- a-SiO$_{2}$ with 4.1 surface OH sites per nm², band of the torsion of OH bonded to Si (one mode per cell) at the reacting site before the step O-H* + O-MoOCl3* → (O)2MoOCl2* + HCl (earlier: MoOCl4 binds at O-H and loses Cl as HCl), 1.5 nm² cell: GGA-PBEsol (remark: not checked against measurements; one small patch, and a learned potential made the glass; less sure, as it couples to atoms that were held) integrated IR absorption intensity per cell, polarised along the surface normal 11 km/mol